Calculated properties

According to DFT (r2SCAN), MnCo₆Al₅ in Cmmm, No. 65 has a maximum magnetic moment on an individual atom of 3.20 μB, a magnetization of 0.00 T, an unsigned degree of spin polarisation at EF of 0.00 % and a ferromagnetic stabilization energy relative to the lowest competing magnetic order of -10 meV per magnetic atom. According to DFT (r2SCAN), Fe₃Pd₁₃ in Amm2, No. 38 has a maximum magnetic moment on an individual atom of 3.56 μB, a magnetization of 0.72 T, an unsigned degree of spin polarisation at EF of 61 % and a ferromagnetic stabilization energy relative to the lowest competing magnetic order of 58 meV per magnetic atom.